DFT results

At the DFT-PBEsol level, NbWAl (Fmm2, #42) shows a bulk modulus of 192 GPa.
According to PET-OMat-S (machine-learned potential), Ni$_{5}$Sn (Cmmm, #65) has a bulk modulus of 176 GPa.
At the DFT-PBEsol level, ScAgGaSn (Pmmm, #47) shows a bulk modulus of 87 GPa.
According to DFT-r2SCAN, V$_{3}$Cu (Cmmm, #65) has a bulk modulus of 184 GPa.
At the DFT (LDA) level, La3GaO (Pm-3m) shows a bulk modulus of 81 GPa.
At the PET-OMAD-S (machine-learned potential) level, YPdZn (Cmcm, #63) shows a bulk modulus of 96 GPa.
According to DFT-PBEsol, Fe$_{6}$InSi (P4/mmm, #123) has a bulk modulus of 196 GPa.
According to DFT-PBEsol, HgCu$_{4}$ (I4/m, #87) has a bulk modulus of 146 GPa.